Q: What does optB88-vdW give for BeS₂Zn (P4̄m2) (remark: doubtful)?
A: The mean electron mass is 0.44 m_e.

Task: estimate the DFT-r2SCAN result for Au2GeSe3 (Cc) (remark: doubtful).
Answer: mean electron mass 1.11 m_e